At the PET-OMAD-S+D3(BJ) (machine-learned potential) level, RbBa2TlI6 (space group R3) (remark: doubtful: it relaxed to a cell whose proportions differ from the given one's by over 8%) shows a heat of formation of -1.7 eV atom⁻¹.